Calculated properties

r2SCAN with HSE06 band edges predicts that interstitial H in BaNb2O4 (Pbcm) (in the growth that favours it most) has a formation energy with Fermi level in mid gap of 0.70 eV.